{"compound": "Cs5AuO2Te", "space_group": "P4/mmm", "method": "DFT (r2SCAN)", "formation energy [eV/atom]": -1.20}